According to r2SCAN-D4//ωB97X-D3(BJ), the gas-phase ion-pair formation e⁻ + SiF2(NH2) → SiF2⁺ + NH2⁻ + e⁻ (remark: not checked against measurements) has a thermodynamic threshold energy at 0 K of 12.65 eV. At the r2SCAN-D4//ωB97X-D3(BJ) level, the gas-phase dissociative ionization e⁻ + YHEt2 → YEt2 + H⁺ + 2 e⁻ (remark: not checked against measurements) shows a thermodynamic threshold energy at 0 K of 16.64 eV. According to CCSD(T)//ωB97X-D3(BJ), the gas-phase dissociative ionization e⁻ + Si(NMe2)(OH) → Si(NMe2) + OH⁺ + 2 e⁻ (remark: not checked against measurements) has a thermodynamic threshold energy at 0 K of 18.06 eV. According to CCSD(T)//ωB97X-D3(BJ), e + BCl2(OH) → Cl + BCl(OH)+ + 2e (dissociative ionization, gas phase) (remark: not checked against measurements) has a thermodynamic threshold energy at 0 K of 12.19 eV. At the ωB97M-V//ωB97X-D3(BJ) level, the gas-phase dissociative electron attachment e⁻ + WCp(CO)2 → W(CO)2 + Cp⁻ (remark: not checked against measurements; a ground state's spin is unsure) shows a thermodynamic threshold energy at 0 K of 3.27 eV. According to ωB97M-V//ωB97X-D3(BJ), fragmentation of a free Co(NH2) molecule into Co⁺ + NH2⁻ by inelastic electron scattering (remark: not checked against measurements; spin-contaminated) has a thermodynamic threshold energy at 0 K of 9.57 eV. At the CCSD(T)//ωB97X-D3(BJ) level, the reaction YI3(g) + e⁻ → YI2(g) + I⁻(g) (remark: not checked against measurements) shows a thermodynamic threshold energy at 0 K of 0.92 eV. At the CCSD(T)//ωB97X-D3(BJ) level, the gas-phase dissociative electron attachment e⁻ + SeOF4 → SeF4 + O⁻ (remark: not checked against measurements) shows a thermodynamic threshold energy at 0 K of 0.60 eV. According to PBE0-D3(BJ)//ωB97X-D3(BJ), the gas-phase dissociative electron attachment e⁻ + InH2(OMe) → InH2 + OCH3⁻ (remark: not checked against measurements) has a thermodynamic threshold energy at 0 K of 1.75 eV. According to r2SCAN-D4//ωB97X-D3(BJ), fragmentation of the vapor-phase TaF5(py) complex on electron capture into a TaF5⁻ ion and a pyridine molecule (py: pyridine) (remark: not checked against measurements) has a thermodynamic threshold energy at 0 K of 0.39 eV. At the PBE0-D3(BJ)//ωB97X-D3(BJ) level, the fragmentation of an isolated Mo(OAc)3 molecule into Mo(OAc)2⁻ and OAc upon electron attachment (remark: not checked against measurements; a ground state's spin is unsure) shows a thermodynamic threshold energy at 0 K of 3.64 eV. According to CCSD(T)//ωB97X-D3(BJ), dissociative electron ionisation of an isolated SiH2I molecule giving neutral SiHI, H⁺ and 2 outgoing electrons (remark: not checked against measurements) has a thermodynamic threshold energy at 0 K of 16.09 eV. At the CCSD(T)//ωB97X-D3(BJ) level, the fragmentation of an isolated Zr(OH)2 molecule into Zr(OH)⁻ and OH upon electron attachment (remark: not checked against measurements; a ground state's spin is unsure) shows a thermodynamic threshold energy at 0 K of 4.89 eV. At the CCSD(T)//ωB97X-D3(BJ) level, the gas-phase dissociative electron attachment e⁻ + OiPr → iPr⁻ + O (parent molecule: isopropoxyl radical) (remark: not checked against measurements) shows a thermodynamic threshold energy at 0 K of 4.09 eV. According to ωB97M-V//ωB97X-D3(BJ), the gas-phase ion-pair formation e⁻ + TiCl3(NMe2) → TiCl2(NMe2)⁺ + Cl⁻ + e⁻ (remark: not checked against measurements) has a thermodynamic threshold energy at 0 K of 8.12 eV. At the PBE0-D3(BJ)//ωB97X-D3(BJ) level, e + PF3 → F + PF2+ + 2e (dissociative ionization, gas phase) (remark: not checked against measurements) shows a thermodynamic threshold energy at 0 K of 14.45 eV. At the PBE0-D3(BJ)//ωB97X-D3(BJ) level, the gas-phase dissociative electron attachment e⁻ + Zr(SH) → Zr + SH⁻ (remark: not checked against measurements; a ground state's spin is unsure; an atom's spin-orbit lowering may be too small; the neutral has a lower form) shows a thermodynamic threshold energy at 0 K of 1.67 eV. According to B2GP-PLYP-D3(BJ)//ωB97X-D3(BJ), the gas-phase dissociative ionization e⁻ + SnH3Me → SnH2Me⁺ + H + 2 e⁻ (remark: not checked against measurements) has a thermodynamic threshold energy at 0 K of 10.22 eV. According to r2SCAN-D4//ωB97X-D3(BJ), the gas-phase dissociative ionization e⁻ + RuMe(CO) → RuMe⁺ + CO + 2 e⁻ (remark: not checked against measurements; a ground state's spin is unsure) has a thermodynamic threshold energy at 0 K of 9.91 eV. At the PBE0-D3(BJ)//ωB97X-D3(BJ) level, the gas-phase dissociative ionization e⁻ + TiCl3(NHtBu) → TiCl2(NHtBu)⁺ (rearranged) + Cl + 2 e⁻ (remark: not checked against measurements) shows a thermodynamic threshold energy at 0 K of 11.41 eV. At the ωB97M-V//ωB97X-D3(BJ) level, the gas-phase dissociative ionization e⁻ + SnH(OMe) → SnH⁺ + OCH3 + 2 e⁻ (remark: not checked against measurements) shows a thermodynamic threshold energy at 0 K of 10.48 eV. According to ωB97M-V//ωB97X-D3(BJ), e + BClI → I + BCl+ + 2e (dissociative ionization, gas phase) (remark: not checked against measurements) has a thermodynamic threshold energy at 0 K of 11.63 eV. According to ωB97M-V//ωB97X-D3(BJ), the gas-phase dissociative ionization e⁻ + GaF3(CO) → GaF3 + CO⁺ + 2 e⁻ (remark: not checked against measurements) has a thermodynamic threshold energy at 0 K of 14.69 eV. At the PBE0-D3(BJ)//ωB97X-D3(BJ) level, the electron-induced heterolytic cleavage CHF2I → CHFI⁺ + F⁻ in the gas phase (remark: not checked against measurements) shows a thermodynamic threshold energy at 0 K of 9.79 eV.